Simulation summary

PdCu<sub>4</sub>Mg<sub>3</sub>Zn [Fmm2] was studied in GGA-PBEsol, where its density of states within about 0.2 eV of the Fermi level equals 0.314 states/eV per atom.